Relaxed structures from a DFT study of an extra O atom in amorphous Hf41Si11N48

They can include metastable forms, forms that only their symmetry keeps from distorting, and reference structures, such as a clean host or a free molecule. Many lattices were held, and may come from another functional. Learned potentials proposed many of the starting structures, and made any amorphous part.

A cell of the glass with one added O atom (46 Hf, 54 N, 1 O and 12 Si atoms), relaxed in r2SCAN:
113
Lattice="11.6428 -0.066 0.0391 -0.0658 11.625 0.025 0.0398 0.024 11.5305" pbc="T T T"
Si 6.943 0.872 0.048
N 11.314 4.131 0.05
N 4.108 9.839 0.067
N 4.841 6.136 0.205
N 8.739 3.736 0.406
N 8.188 6.585 0.467
N 10.289 1.339 0.641
N 8.098 9.964 0.764
Hf 10.05 5.49 0.903
N 1.945 1.981 0.984
Hf 4.124 4.262 0.978
Hf 0.331 7.994 1.165
Hf 0.436 0.663 1.573
N 7.67 0.993 1.638
Hf 1.039 3.901 1.642
N 2.449 8.178 1.567
N 5.986 8.869 1.655
N 0.53 6.013 1.856
N 4.707 0.367 1.974
Hf 9.275 2.501 2.049
Hf 8.446 8.3 1.952
Hf 5.77 6.884 2.115
N 6.042 4.516 2.201
Hf 3.686 9.942 2.181
Hf 6.04 2.168 2.481
Hf 6.76 10.759 2.483
N 1.977 11.121 2.484
N 10.456 7.978 2.567
Hf 3.102 1.591 2.737
Hf 2.537 6.484 2.737
N 2.829 4.278 2.891
N 9.802 4.665 2.906
Hf 7.784 4.893 3.409
N 7.509 6.958 3.366
N 4.44 6.765 3.626
N 8.374 9.717 3.61
N 7.908 2.738 3.722
Si 11.524 2.099 3.801
Hf 11.079 6.147 3.814
N 11.42 0.126 3.953
Hf 4.571 4.423 4.016
N 4.65 10.07 4.059
Si 1.312 11.066 4.073
N 4.693 2.297 4.164
Hf 10.353 9.379 4.241
N 6.707 0.297 4.342
N 1.448 6.56 4.431
N 2.504 0.573 4.726
N 0.92 9.536 4.839
Si 7.847 1.51 5.002
Hf 1.615 4.338 4.955
Hf 4.693 0.377 5.079
Hf 9.694 3.601 5.242
N 10.171 7.498 5.244
Hf 4.707 8.391 5.173
Si 1.881 8.014 5.295
N 8.043 5.081 5.411
Hf 8.108 7.157 5.429
Hf 7.709 10.432 5.5
N 3.629 4.755 5.821
N 11.348 4.845 5.773
Hf 10.386 0.704 6.009
N 6.702 8.585 6.032
N 9.815 10.206 6.179
Si 2.106 1.199 6.291
N 1.867 2.888 6.561
Si 4.657 5.967 6.726
Si 6.766 2.405 6.926
N 1.143 7.764 6.865
N 0.772 0.33 6.952
N 3.741 1.005 6.96
N 4.187 9.485 7.05
Hf 0.262 9.774 6.971
Hf 10.877 6.59 7.066
Hf 3.964 3.243 7.237
Hf 7.475 4.974 7.498
N 7.261 10.762 7.528
Hf 0.108 3.413 7.613
N 8.828 6.511 7.639
Si 9.05 2.794 7.842
Hf 2.962 8.051 8.011
Hf 6.036 9.127 8.015
N 10.583 8.434 8.325
Hf 9.097 9.948 8.274
Hf 3.558 11.084 8.361
O 0.094 5.269 8.476
N 1.729 9.9 8.577
Si 9.76 0.748 8.816
Hf 7.011 0.598 8.906
N 3.564 3.997 9.026
Hf 0.781 0.321 9.198
N 4.715 7.842 9.361
N 5.347 10.902 9.431
N 0.635 2.566 9.475
N 7.011 5.59 9.545
Hf 4.899 5.67 9.462
N 7.645 8.755 9.492
Hf 8.642 7.066 9.687
Hf 0.362 8.573 9.724
N 2.777 0.668 9.877
N 2.053 7.289 9.921
Hf 0.892 5.538 10.343
Hf 2.503 2.725 10.355
Hf 10.272 2.719 10.609
Si 5.532 2.653 10.867
N 11.037 6.931 11.021
Hf 6.428 9.707 11.098
Hf 3.622 7.907 11.204
Hf 4.349 0.246 11.285
Hf 9.357 11.331 11.315
Si 0.094 10.379 11.443
N 2.356 4.564 11.537
Hf 7.122 4.882 11.545

A cell of the glass after its guest was taken out (46 Hf, 54 N and 12 Si atoms), relaxed in r2SCAN:
112
Lattice="11.6428 -0.066 0.0391 -0.0658 11.625 0.025 0.0398 0.024 11.5305" pbc="T T T"
Si 6.935 0.867 0.04
N 2.316 4.538 0.039
N 11.327 4.121 0.113
N 4.108 9.822 0.056
N 4.88 6.132 0.185
N 8.732 3.758 0.389
N 8.221 6.621 0.424
N 10.31 1.354 0.631
N 8.101 9.983 0.754
Hf 10.061 5.5 0.903
N 1.937 1.968 0.993
Hf 4.133 4.286 0.976
Hf 0.358 7.973 1.173
Hf 0.429 0.64 1.567
N 7.671 1.003 1.625
N 2.472 8.156 1.567
Hf 1.035 3.892 1.677
N 5.995 8.878 1.663
N 0.541 6.01 1.907
Hf 8.459 8.309 1.938
N 4.708 0.365 1.963
Hf 9.266 2.503 2.015
Hf 5.767 6.891 2.127
N 6.024 4.523 2.233
Hf 3.693 9.927 2.172
Hf 6.048 2.178 2.469
Hf 6.774 10.763 2.48
N 1.984 11.111 2.48
N 10.471 7.986 2.569
Hf 3.107 1.568 2.727
Hf 2.541 6.478 2.771
N 2.828 4.274 2.923
N 9.803 4.674 2.905
N 7.519 6.961 3.334
Hf 7.787 4.893 3.392
N 4.445 6.771 3.648
N 8.386 9.73 3.604
N 7.921 2.732 3.715
Si 11.5 2.074 3.808
Hf 11.077 6.152 3.816
N 11.422 0.098 3.929
Hf 4.572 4.41 4.033
N 4.699 2.29 4.141
N 4.619 10.079 4.064
Si 1.323 11.057 4.073
Hf 10.362 9.418 4.231
N 6.716 0.294 4.35
N 1.443 6.543 4.47
N 2.504 0.589 4.711
N 0.928 9.53 4.846
Si 7.853 1.521 5.014
Hf 1.601 4.343 5.008
Hf 4.702 0.378 5.079
Hf 9.697 3.615 5.219
N 10.166 7.505 5.236
Hf 4.698 8.406 5.184
Si 1.865 8.006 5.321
N 8.03 5.082 5.387
Hf 8.094 7.17 5.417
Hf 7.731 10.444 5.504
N 3.625 4.743 5.832
N 11.346 4.833 5.883
N 6.692 8.609 6.012
Hf 10.391 0.731 6.063
N 9.833 10.203 6.198
Si 2.111 1.194 6.288
N 1.848 2.878 6.586
Si 4.66 5.959 6.722
N 0.819 0.267 6.939
Si 6.717 2.411 6.923
N 1.104 7.762 6.885
N 3.742 1.004 6.953
Hf 10.814 6.636 7.032
Hf 0.255 9.781 6.977
N 4.186 9.485 7.051
Hf 3.943 3.241 7.266
Hf 7.433 4.99 7.467
N 8.742 6.567 7.548
N 7.281 10.768 7.535
Hf 0.066 3.402 7.624
Si 9.011 2.796 7.791
Hf 2.952 8.038 8.004
Hf 6.037 9.14 8.014
Hf 9.112 9.969 8.293
N 10.52 8.371 8.397
Hf 3.543 11.076 8.351
N 1.731 9.871 8.603
Si 9.774 0.791 8.812
Hf 7.005 0.604 8.896
N 3.551 4.01 9.054
Hf 0.768 0.315 9.189
Hf 4.895 5.677 9.443
N 4.722 7.85 9.353
N 5.341 10.904 9.418
N 0.637 2.653 9.507
N 7.016 5.586 9.51
N 7.647 8.762 9.486
Hf 8.698 7.1 9.621
Hf 0.376 8.51 9.718
N 2.766 0.662 9.873
N 2.074 7.211 9.883
Hf 0.906 5.447 10.33
Hf 2.51 2.706 10.386
Hf 10.277 2.762 10.59
Si 5.528 2.657 10.903
N 11.114 6.889 11.042
Hf 6.437 9.703 11.094
Hf 3.624 7.884 11.185
Hf 4.348 0.224 11.27
Hf 9.362 11.355 11.293
Si 0.081 10.352 11.423
Hf 7.136 4.945 11.498
